DFT results

CdHfO3 (R-3), +0.8% biaxial strain in the (10-10) plane
functional: PET-OMAD-S (machine-learned potential)
remark: without LO-TO splitting
highest zone-center phonon: 632 cm⁻¹

tetragonal Ti2Ni (I4/mmm), +2.4% biaxial strain in the (001) plane, other dimensions held
functional: PBEsol
remark: without LO-TO splitting
highest zone-center phonon: 307 cm⁻¹

trigonal AuAgCl6 (P312)
functional: LDA
lowest optical phonon at the zone centre (negative if imaginary): 61.20 cm⁻¹

triclinic Ga4Se3S5 (P1), +2.4% biaxial strain in the (001) plane, other dimensions held
functional: DD-RSH-CAM
computed band gap: 2.20 eV

tetragonal Zn4NiAu (P4/mmm)
functional: HSE06
lowest optical phonon at the zone centre (negative if imaginary): 73.92 cm⁻¹

hexagonal WH (P63/mmc)
functional: PBEsol
lowest optical phonon at the zone centre (negative if imaginary): 144.5 cm⁻¹

orthorhombic YSc4GaN6 (Pmmm)
functional: r2SCAN
remark: doubtful
electron effective mass: 0.31 electron masses

cubic PdAlSb (F-43m)
functional: optPBE-vdW
bulk modulus: 89 GPa

monoclinic In4AsPSb2 (Cm)
functional: WC
computed band gap: 0.00 eV

rhombohedral GaAl6P4As3 (R3m), -2% biaxial strain in the (11-20) plane
functional: PBEsol
volume: 20.8 Å³ per atom

AlB2-type NbB2 (P6/mmm), +1.6% biaxial strain in the (10-10) plane
functional: PBEsol+DMFT
largest lasting moment of a d shell in the paramagnet: 0.042 μB
largest instantaneous moment of a d shell: 1.681 μB
mass enhancement of the quasiparticles: 1.069

orthorhombic SrCa3TeS3 (Amm2)
functional: vdW-DF-cx
volume: 25.9 Å³ per atom

trigonal In2Al2NSb3 (P3m1)
functional: HSEsol
computed band gap: 0.00 eV

RbKAg2Te2 (C2/m)
functional: HSE06
volume: 33.9 Å³ per atom

NiAu (P4/nmm), at 8 GPa
functional: LDA
computed band gap: 0.00 eV

YTeO (Cmce)
functional: r2SCAN
formation energy: -2.47 eV per atom

monoclinic ZrS2 (C2/m)
functional: HSE12
computed smallest direct gap: 2.223 eV

monoclinic TlAlPAs (Cm)
functional: PBEsol
formation energy: -0.14 eV per atom

Pt2AgCu5 (P4/mmm)
functional: MS1
volume: 12.9 Å³ per atom

CaSnS2 (P4/mmm), +1.5% biaxial strain in the (001) plane
functional: HSE06
volume: 24.5 Å³ per atom

K2AlH5 (P4/mmm)
functional: PBEsol+D3(BJ)
volume: 14.1 Å³ per atom

RbGaPH (P3m1)
functional: TASK
remark: doubtful
hole mass (harmonic mean over directions): 0.361 m_e

Hf2CN (Pmma)
functional: PBEsol
formation energy: -1.33 eV per atom

tetragonal BaPt2Zn2 (I4/mmm)
functional: PBEsol
density of states within about 0.2 eV of the Fermi level: 0.389 states/eV per atom
shear modulus (Hill average): 26.20 GPa
Young's modulus (Hill average): 71.92 GPa
elastic constant C11: 123.2 GPa
elastic constant C12: 62.61 GPa
elastic constant C13: 88.85 GPa

tetragonal SnGe6Si (I-4), +3% biaxial strain in the (001) plane
functional: r2SCAN
lowest optical phonon at the zone centre (negative if imaginary): 79.62 cm⁻¹

trigonal InAl2SbAs2 (P3m1)
functional: SCAN
electron effective mass: 0.07 electron masses

tetragonal WMoPd4 (P4/mmm)
functional: PBEsol
formation energy: -0.11 eV per atom

monoclinic GeSi3C6 (Cm), at 5 GPa
functional: LDA
volume: 9.3 Å³ per atom

orthorhombic InSbS3 (Cmc21), +2.4% uniaxial strain along [010]
functional: HSE06+D3(BJ)
volume: 23.0 Å³ per atom

orthorhombic In3AsS2 (Immm), on the lattice of Sc3AsS2
functional: MS-PBEl
computed band gap: 0.00 eV

cubic Fe3Al (Fm-3m)
functional: HSE06
volume: 12.7 Å³ per atom

tetragonal Ni2AuIn (P4/mmm)
functional: r2SCAN
formation energy: -0.10 eV per atom